Within HSE06 hybrid DFT, F-43m InSb(110) on P-4m2 CdZnTe2(100) [zincblende (110)], fit 3 (remark: this method missed its lab check) is found to have a valence band offset (film relative to the substrate) of 0.78 eV and a conduction band offset (film relative to the substrate) of -0.67 eV.
Within r2SCAN+rVV10, Pmmn Ag3Sn(100) on Pnma GdScO3(001) is found to have a shortest distance across the interface of 2.18 angstrom and an interface dipole of 0.93 eV.